According to r²SCAN+rVV10, RbMgAuSe2 (space group Cmme) (remark: without LO-TO splitting) has a highest zone-center phonon of 340 cm⁻¹.

At the r2SCAN level, La4Cu6MgS10 (space group No. 2) (remark: without LO-TO splitting) shows a highest zone-center phonon of 337 cm⁻¹.